At the DFT (r2SCAN) level, WPtCu [P4/nmm, tetragonal] shows a theoretical electronic band gap of 0.00 eV.
According to HSE12s, LaYIr₂AlGa₂ [Cm, monoclinic] (SL with (m, n) = (2, 2)) has a theoretical electronic band gap of 0.00 eV.
According to hybrid DFT (HSE06), MgCdTeSe [P4/mmm] (1 + 1 superlattice) has a theoretical electronic band gap of 0.00 eV.
At the HSE03 level, rock-salt CdS [Fm-3m] shows a theoretical electronic band gap of 1.03 eV. When CdS (P63mc) is measured, the band gap is 2.4 eV (295 K).
At the HLE17 level, D03 Fe₃Ge shows a theoretical electronic band gap of 0.00 eV.
At the M05-2X level, NiAs-type MgTe [P63/mmc] shows a theoretical electronic band gap of 3.93 eV. In the lab, MgTe (phase not stated) shows a band gap of 3.49 eV.
At the WC level, KAlSb [C2/m, monoclinic] shows a theoretical electronic band gap of 0.42 eV.
At the DD-r2SCANH level, ThPbS₃ [P2₁/m, monoclinic] shows a theoretical electronic band gap of 1.95 eV.